| Compound | System | Theory | Remark | lg(k_fwd/s⁻¹) at 200 °C | lg(k_fwd/s⁻¹) at 300 °C | lg(k_fwd/s⁻¹) at 400 °C | log10 of the reverse rate constant in s⁻¹ at 300 °C, per site at unit coverages | log10 γ (reaction probability per gas-phase collision with the surface, no blocking by the layer, 300 °C) |
|---|---|---|---|---|---|---|---|---|
| elementary step CH3OH* → CH3O* + H* on O-covered Rh(111) with 11.9 preadsorbed O atoms per nm² | 1.01 nm² cell | harmonic transition-state theory on rev-vdW-DF2 | this method missed its lab check on clean surfaces' barriers | -0.1 | 2.2 | 3.8 | 11.2 | -8.3 |